clean NiAl(110), ordered monolayer of the phosphonic acid C6H7O3P (R-PO(OH)2 → RPO3H* + ½ H2, R = phenyl)
functional: r2SCAN+rVV10 on rev-vdW-DF2 geometries
remark: this kind of calculation missed its lab check
grafting density that minimizes the energy per molecule (candidates 3.46 and 4.33): 4.33 molecules/nm²

clean Cu(110), ordered monolayer of the phosphonic acid C4H11O3P (R-PO(OH)2 → RPO3H* + ½ H2, R = butyl)
functional: BEEF-vdW on rev-vdW-DF2 geometries
remark: this kind of calculation missed its lab check
most stable coverage by energy per molecule (among 3.19, 3.72 and 4.46): 3.72 molecules/nm²

clean RuAl(110), ordered monolayer of the phosphonic acid C6H2F5O3P (R-PO(OH)2 → RPO3H* + ½ H2, R = pentafluorophenyl)
functional: rev-vdW-DF2
remark: this kind of calculation missed its lab check; r2SCAN+rVV10's magnetism here may be an artefact
most stable coverage by energy per molecule (among 2.66, 3.19 and 3.99): 3.99 molecules/nm²

bare CoSi2(111), ending in a Si-Co-Si trilayer, ordered monolayer of the amine C6H7N (R-NH2 → RNH2*, R = phenyl)
functional: rev-vdW-DF2
remark: this kind of calculation missed its lab check; at one density or more, not every molecule is bonded to the surface
grafting density that minimizes the energy per molecule (candidates 3.28 and 4.1): 3.28 molecules/nm²